Compound & System & Method & Remark & Normal traction at 45% strain [GPa] \\
\hline
N in an interstitial site at the Σ5 (210)[001] symmetric tilt grain boundary of fcc Cu & 1 N atom per 0.14 nm² of GB, loaded normal to the GB at 0 K, lateral dimensions fixed, 30-site bicrystal, minimum width 3.6 Å, GB spacing 12 Å, strain relative to the clean bicrystal length, tension positive & DFT (PBEsol) & not fully relaxed; a rearranged structure's, as it has already given way in part & 10.0 \\